Calculated properties

crystal	symmetry	case	lab value	theory	remark	result
ordered Rb0.5Na2.5As	#71	(010) surface plane, slab thickness = 8.9 Å	-	r2SCAN+D3(BJ)	-	electron affinity 2.16 eV
MoPtPd	-	(110) film, about 11 Å thick (on the ordered crystal's own axes)	-	SG4	-	density of states within about 0.2 eV of the Fermi level 0.867 states/eV per atom
SbSe2	-	2D slab	-	MS0	-	work function 5.32 eV
InZnLa	#186	Hg-for-In substitution, 1 of 8 replaced	-	GGA-PBEsol	-	density of states within about 0.4 eV of the Fermi level 0.590 states/eV per atom
CoCl3	-	neutral vacant Co site in a sheet, 32-atom supercell	-	GGA-PBEsol	doubtful	electron affinity 6.64 eV
chalcopyrite GaCuS2	-	Li-for-Cu substitution, 1 of 10 replaced	-	PET-OMAD-S (machine-learned potential)	-	substitution energy -1.69 eV
ZnK4Sb2	#166	(11-20) surface plane, slab thickness = 5.9 Å	-	HSE12	-	calculated smallest direct gap 1.403 eV
GeRhTe3	#148	2D slab, 1 layer thick	-	DFT-LDA	-	ionization energy 5.06 eV
AgIn8	I4/mmm	(101) surface, 8.2 Å film	-	HSE03	doubtful: it includes the strain energy of another functional's geometry	surface energy 0.37 J/m2
HfMg14Ca	#187	neutral vacant Mg site (next to 2 Hf and 10 Mg), 32-atom supercell	-	r²SCAN	-	density of states within about 0.4 eV of the Fermi level 0.537 states/eV per atom
Rh14FeCr	#123	Pt-for-Rh substitution (site 2 of 5), 1 of 28 replaced	-	GGA-PBEsol	-	density of states within about 0.4 eV of the Fermi level 1.228 states/eV per atom; spin polarisation near the Fermi level 7.78 %; net spin moment of the cell 6.911 μB; largest spin moment on one atom 2.808 μB
TaScS4	#10	2D slab, layer count 3	-	r2SCAN-L	-	ionization energy 6.21 eV
Sn4VSe10	#12	2D slab, layer count 2	-	r2SCAN+D3(BJ)	doubtful: the cells may differ in a second way, such as a distortion that only some of them made, so their differences needn't come from the stated change	net magnetic moment 0.07 μB/atom
HfZrRuRh	F-43m	(110) surface, 6.9 Å film	-	r²SCAN	-	mean distance to the nearest neighbour 2.743 Å; distance between the film's outermost nuclei 4.741 Å; shortest distance between two atoms 2.653 Å
BaNiO3	P63mc	Cd substituting for Ni, 1 in 6	-	HSE	-	calculated widest gap near the Fermi level 1.693 eV; calculated gap between filled and empty levels 1.412 eV; net spin moment of the cell 2 μB; largest spin moment on one atom 0.304 μB
beta-SbO2	C2/c	(001) surface, 9.1 Å film	bulk SbO2 (phase not stated): optical gap 2.95 eV (UV spectroscopy)	GAM	-	calculated band gap 0.00 eV